Task: estimate the PBEsol on r2SCAN geometries result for Cu(N) in tetragonal Ti₂CN (I4₁/amd) (an ordered alloy) (remark: not checked against measurements).
Answer: Cu impurity formation energy, referenced to bulk Cu and N₂ 5.81 eV

Task: estimate the HSE06 on r2SCAN+rVV10 geometries result for polar orthorhombic (Pca2_1) HfO₂, La on 6.25% of cation sites, Sc on 6.25% of cation sites, compensating O vacancies on 3.12% of O sites (stress-free, one quasi-random Hf28La2Sc2O62 cell, uniform polarization reversal with the polar and spacer layers swapping roles) (remark: not checked against measurements).
Answer: energy barrier for polarization reversal 55.5 meV per formula unit

Task: estimate the binary-encounter-Bethe (BEB) theory on Hartree-Fock orbitals with an ωB97M-V threshold result for gaseous MoHCl (name: chlorohydridomolybdenum) (remark: not checked against measurements; Hartree-Fock's electronic state may differ from DFT's).
Answer: k_ion (Maxwellian electrons, k_BT = 2 eV) 3.5e-16 m³/s, k_ion (Maxwellian electrons, k_BT = 3 eV) 2.6e-15 m³/s, k_ion (Maxwellian electrons, k_BT = 5 eV) 1.6e-14 m³/s and k_ion (Maxwellian electrons, k_BT = 10 eV) 7.3e-14 m³/s

Q: What does optB88-vdW//rev-vdW-DF2 give for *CHNH₂ → *CNH₂ + *H over Mo(321) (remark: the same calculation in rev-vdW-DF2 missed its lab check)?
A: The activation energy (E_a) relative to the adsorbed reactant state is 0.48 eV.

Q: What does r²SCAN give for ullmannite-type PdSbS (r2SCAN structure)?
A: The ρ₀λ product (constant mean free path approximation) is 34.4 ×10⁻¹⁶ Ω m².

Q: What does transition-state theory on PBE0-D3(BJ) give for the gas-phase reaction AlMe2(NiPr2) → AlHMe2 + iPrN=CMe2 (remark: not checked against measurements; the saddle lies below the separated products)?
A: The log10(k∞/s⁻¹) at 200 °C is -0.8, the log10(k∞/s⁻¹) at 300 °C is 1.6 and the log10(k∞/s⁻¹) at 400 °C is 3.4.

Task: estimate the DD-PBE0 result for one added water molecule (whole or as two hydroxyls) in amorphous In-Ga oxide (In:Ga = 1:2) (at a site beside a void where it rests at charge 0 as two hydroxyls, with O bonded to Ga at 1.86 Å, Ga at 2.09 Å, and O bonded to Ga at 1.89 Å, Ga at 2.07 Å, Fermi level at the conduction band minimum, against water vapour) (remark: a learned potential made the glass; not checked against measurements, and a related check on crystals missed; without dispersion; one site in one model).
Answer: E_form, charge state 0 -0.93 eV

Q: What does rev-vdW-DF2//r2SCAN+rVV10 give for the reaction O-H* + HfCp(NMe2)3 → O-Hf(C5H5)(NMe2)2* + HNMe2 (HfCp(NMe2)3 = (cyclopentadienyl)tris(dimethylamido)hafnium) on OH-terminated amorphous HfO₂ (6.7 OH nm⁻²) (1.19 nm² cell) (remark: r2SCAN+rVV10 missed its lab check on barriers; a lower path may exist; includes a rearrangement of the surface; one patch of a glass that a learned potential made)?
A: The surface reaction barrier starting from the adsorbed state is 0.02 eV.

Task: estimate the r²SCAN result for hexagonal zirconium diboride (P6/mmm) (AlB2-type structure, in shear on (0001) along [1-100], other stresses relaxed).
Answer: relative change in shear-plane spacing at 21% shear strain 5.6 %

Task: estimate the LDA on rescaled PBEsol geometries result for the crystal surface cut parallel to the (7 -1 1) plane of cubic titanium mononitride (Fm-3m) (unreconstructed, vicinal to (100), lowest-energy edge termination in PBEsol at midway chemical potentials, whose least coordinated atom is N with 3 neighbours, with 0.5 more N atoms per period than the crystal and its terraces would have) (remark: not checked against measurements).
Answer: vacuum work function 4.0 eV

Task: estimate the r2SCAN+rVV10 result for the reaction Al-O + H2 → Al-H + H-O of one molecule with one Al-O bond in amorphous Al2O3 (at one 1.83 Å bond picked for a low transition state and for a low product, with the attacked Al bonded to 5 O, and the leaving O to 3 Al at angles of 118° and 148° to the bond, with the molecule beside it, before it reacts) (remark: a learned potential made the glass; other bonds change too).
Answer: distance between the attacked Al and the leaving O 3.07 angstrom, Al···H separation of the attacked centre and the guest molecule's attacking atom 2.17 angstrom, distance between the attacking H of the molecule and the transferred H 0.76 angstrom and distance of the transferred hydrogen atom from the leaving oxygen atom 2.32 angstrom

Q: What does r²SCAN give for an O atom (bonded to 3 Ga and 1 Zn; 3.86 Å from the defect) at interstitial H (charge -1; as a hydroxyl; nearest metals Ga at 2.3 Å, In at 2.4 Å, Ga at 2.4 Å, Ga at 2.6 Å and In at 3.0 Å) in am-InGaZnO₄ (remark: such values missed their lab check; a learned potential made the glass; metals trap two of the electrons, and in HSE06 such forms are almost never as stable as charge +1; includes a lasting rearrangement of the glass)?
A: The oxygen-17 quadrupolar coupling C_Q is -3.10 MHz and the EFG tensor asymmetry is 0.34.

Q: What does optB88-vdW//rev-vdW-DF2 give for O₂(a) → 2 O(a) over Ir(111) predosed with O to 9.7 atoms/nm² (1.03 nm² cell) (remark: the same calculation in rev-vdW-DF2 missed its lab check on clean surfaces' barriers; the barrier may be too high, as the path starts above the reactants' lowest state; the layer rearranges into a higher form than its reference, and a lower one may exist; the search may have missed a lower arrangement of the layer)?
A: The E_a,rev (from separately adsorbed products) is 1.46 eV and the change in transition-state energy from the clean surface, with both energies relative to the gas is 1.39 eV.

Q: What does RPBE ΔSCF on r2SCAN+rVV10 geometries give for a surface Si atom (bonded to 3 Co and 3 Si, and to O of the adsorbate; level with the adsorbate-free surface's top heavy atom) beside reacted H2O2 (split into OH (on Si) and OH (on Co and Si)) on bare CoSi2(111), ending in a Si-Co-Si trilayer (coverage 0.91 per nm²) (remark: its lab check passed, but had no case like this; other products may be lower)?
A: The Si 2p3/2 core-level binding energy (CLBE, Fermi-level reference, aligned to one measured peak) is 99.65 eV and the Si 2p3/2 chemical shift referenced to the substrate's own Si 2p3/2 line is 0.16 eV.

Task: estimate the PBEsol result for oxygen-deficient Al-doped rutile TiO₂ (2 Ti-site Al and 1 O vacancy in 16 f.u.) (lowest arrangement found, (110) film clamped to the lattice of MoO2, space group P1, the ideal rutile cell's axes a ≤ b, single domain at 0 K and fixed strain) (remark: the same calculation in r2SCAN+rVV10 missed its lab check; the rutile cell can't hold a distortion that may lower it; functionals disagree on whether it's polar; for one orientation of the dopants; the cell is polar, so this may be a frozen ferroelectric's response; undoped rutile TiO2 comes out much too soft).
Answer: minimum principal static relative permittivity 66.3, middle eigenvalue of the static dielectric tensor 174 and highest principal value of the static permittivity tensor 250

Q: What does HSE06+rVV10 on r2SCAN+rVV10 geometries give for single Ti atom on suspended single-layer 1H-MoSe₂ with one V_Se in the top face (remark: not checked against measurements; from below, a trap on the path costs more to leave)?
A: The crossing barrier from the upper face to the lower face, with the landed adatom as initial state is 3.57 eV and the permeation barrier through the sheet from the lower side, relative to the adsorption site where the atom lands is 1.26 eV.